| Formula | Space group | Case | Functional | Smallest ħω of the three localized Br modes in a rigid host lattice [meV] | ħω_2 of Br in the frozen host (ω_1 ≤ ω_2 ≤ ω_3) [meV] | Highest vibrational mode energy ħω of Br (host atoms fixed) [meV] |
|---|---|---|---|---|---|---|
| cubic Ir | Fm-3m | Br–vacancy complex, Br coordinated by 12 Ir | DFT-r2SCAN | 7 | 9 | 16 |